{"compound": "antiperovskite Sc3InN", "system": "zinc replacing indium (Zn_In), substituted fraction x = 1/7", "method": "PET-OMat-S (machine-learned potential)", "substitution energy [eV]": 0.62}
{"compound": "Cu2ZnGeTe4", "space_group": "I-42m", "system": "Pt substituting for Cu, 1 in 10", "method": "GGA-PBEsol", "substitution energy [eV]": 0.51}
{"compound": "monoclinic MgZn2O3", "space_group": "P21/m, #11", "system": "cadmium replacing zinc (Cd_Zn) (site 2 of 2), substituted fraction x = 1/8", "method": "HSE06", "remark": "doubtful: it includes the strain energy of another functional's geometry", "substitution energy [eV]": 1.39}
{"compound": "orthorhombic La2Pd3Si3", "space_group": "Pmmn, #59", "system": "platinum replacing palladium (Pt_Pd) (site 1 of 3), substituted fraction x = 1/12", "method": "PET-MAD-S 1.6 (machine-learned potential)", "substitution energy [eV]": -0.46}